Computed values

rhombohedral Bi2Te3 (R-3m), 2D slab, 2L; PBE+D3(BJ); conduction band minimum below the vacuum level: 4.45 eV; vs experimental value: Bi2Te3 (R-3m): electron affinity = 5.2 eV